monoclinic C3Nb4Ta2 (space group C2/m) (C2/m order with 39% unlike pairs) was studied in MACE-MPA-0 (machine-learned potential), where its E − E(C2/m order, 50% unlike pairs) equals 3.903 meV/atom.

AlSc2N3 (space group C2/m) was studied in PBEsol (remark: doubtful: it includes the strain energy of another functional's geometry), where its E − E(C2/m order, 50% unlike pairs) equals -46.77 meV/atom.